Calculated properties

Formula & Case & Method & Remark & ΔE_sub (Mo from Mo(s), Ti to Ti(s)) [eV] & E_seg (vs. equivalent site 4.6 Å deep, negative when this site is preferred) [eV] \\
\hline
Mo_Ti in TiSi₂(131) (C54 phase, Si/Ti termination, site depth 2.8 Å) & axes a < b < c & RPBE on rescaled rev-vdW-DF2 geometries & the same calculation in rev-vdW-DF2 missed its lab check on pure metals & 0.18 & 0.05 \\